Computed values

r2SCAN+rVV10 predicts that monoclinic Pr2UN3 (space group C2/m) has a formation energy of -1.65 eV/atom.

r²SCAN predicts that Mn2OsGe5 (space group P-4n2) has a magnetic moment of 0.07 μB/atom.

r²SCAN gives orthorhombic Hf5Ge4 (space group Pnma) a shear modulus of 80 GPa and a Young's modulus of 200 GPa.

HSE06 gives orthorhombic Ga3O3N (space group Ima2) a theoretical least direct gap of 2.53 eV and a theoretical band gap with spin-orbit coupling of 2.53 eV.

r²SCAN predicts that rhombohedral La5Al9(10-11) surface (space group R-3m) has a work function of 2.94 eV.

r²SCAN predicts that cubic Nb6IrAu (space group Pm-3) has a density of 11.31 g/cm³, an energy above competing phases of 2 meV/atom, a cohesive energy of 6.42 eV/atom and a states at Fermi level of 0.80 per eV per atom.

r²SCAN gives orthorhombic CaAlO(BO3) (space group Ccc2) a depth of the self-trapped hole's level of 2.65 eV and a hole self-trapping energy of 1.171 eV.

HSE06+D3 predicts that orthorhombic Na2PdSe2 (space group Cmc21) has a formation energy of -0.98 eV/atom.

r2SCAN+rVV10 predicts that monoclinic Ga3AsTeSe2 (space group Cm) has a volume of 25.3 Å³/atom.

r²SCAN predicts that monoclinic Ta2NbSe2S4 (space group Cm) has a largest atomic moment of 0.55 μB, a magnetisation of 0.00 T, a size of the spin polarisation at Fermi level of 0.00 % and a lead of parallel spins over the best other order of -16 meV per magnetic atom.

r2SCAN, from the Fermi surface predicts that orthorhombic ErCoSn (space group Pnma) has a mean plasma frequency of 1.53 eV.

HSE06 predicts that Sr2Si5N8 (space group Pmn21) has a volume of 12.1 Å³/atom.

r²SCAN gives rock-salt ZrB (space group Fm-3m) a density of 5.72 g/cm³, a cohesive energy of 6.36 eV/atom and a states at Fermi level of 0.552 per eV per atom. Measurements on it find a density of 6.7 g/cm³ (NaCl type, X-ray).

r2SCAN, averaged at 300 K, over all directions predicts that monoclinic InGa2AlO6 (space group Cm) has a mean hole mass of 3.39 mₑ.

HSE06 predicts that triclinic Mg2Zr5O12 (space group P-1) has a theoretical band gap of 5.70 eV.

r2SCAN+rVV10 predicts that monoclinic Bi7RhSb24S48 (space group Cm) has a density of 5.05 g/cm³ and a cohesive energy of 3.30 eV/atom.

GGA-PBEsol predicts that orthorhombic Sc5AsSe4 (space group Immm) has a density of 5.20 g/cm³, an energy above competing phases of 22 meV/atom and a states at Fermi level of 0.53 per eV per atom.

HSE06 gives tetragonal ordered ZnSe0.2S0.8 (space group I-4m2) a theoretical band gap of 2.96 eV.

r²SCAN predicts that tetragonal Hf2Ni2Pd(001) surface (space group P4/mbm) (remark: on the Hf side of (001), next to Hf, at a higher saddle than the lowest, with the bond at 1.23 Å) has a transition-state energy for splitting H2O in r2SCAN of -0.746 eV.

r2SCAN+rVV10 gives 3R-GaSe a formation energy of -0.68 eV/atom. As measured, GaSe (phase not stated) has a formation enthalpy of -38 kcal/mol (298 K).

LDA gives trigonal Ni2SnSe3(01-11) surface (space group P-3m1) (ISPIN = 1) a work function of 5.00 eV.

r²SCAN gives orthorhombic HfMnSi2(010) surface (space group Pbam) a work function of 3.66 eV.

HSE06 gives cubic ordered In0.875Ga0.125As (space group F-43m) a complexity factor of the holes in HSE06 of 1.7, a hole mass in HSE06, in the lightest direction of 0.46 mₑ, a hole mass in HSE06, in the heaviest direction of 0.46 mₑ, a least vertical distance from the holes' band to the next, near its edge, in HSE06 of 0.00 eV, an assured complexity factor of the holes in HSE06 of 1.7 and an assured density-of-states mass of the holes in HSE06 of 0.67 mₑ.

learned potential, on a structure that it relaxed and DFT didn't predicts that tetragonal Ta4MoC4(001) surface (space group I4/m) (slab: large) has an adsorption energy of O by a learned potential, on a structure that it relaxed and DFT didn't of -1.096 eV.